Simulation summary

We ran r2SCAN on Al3As2Sb [Imm2] and found that its mass density is 3.915 g/cm³, its mean nearest-neighbour distance is 2.492 Å, its unit-cell parameter a is 4.133 Å, its lattice constant b is 12.39 Å, its c is 5.838 Å and its mean distance between the aluminum site and the 4 closest atoms is 2.532 Å.